Computed values

rSCAN predicts that PbSi5C3Ge3 (P3m1, #156) (remark: doubtful: it includes the strain energy of another functional's geometry) has a formation energy of 0.22 eV atom⁻¹.

MACE-MPA-0 (machine-learned potential) predicts that BaZrAl8 (C2/m, #12) has a formation energy of -0.13 eV atom⁻¹.